crystal  space group  method  bulk modulus [GPa]
trimolybdenum phosphide (Mo3P)  I-42m  DFT (r2SCAN)  270